Computed values

Cr6GaGe (Pm-3)
functional: DFT-r2SCAN
formation energy: 0.03 eV per atom

In5 Mn2 Nb4 (#10)
functional: DFT-r2SCAN
formation energy: 0.00 eV per atom

Co1 Hf4 Zn3 (#123)
functional: DFT-r2SCAN
formation energy: -0.26 eV per atom

C11H13NO (P21)
functional: r²SCAN+rVV10
formation energy: -0.13 eV per atom